{"formula": "GaHfF₇", "sg": "P1̄", "xc": "r2SCAN+rVV10", "density [g/cm3]": 5.96, "energy above the lowest-energy combination of other phases [meV/atom]": 16, "atomization energy per atom [eV atom⁻¹]": 5.35}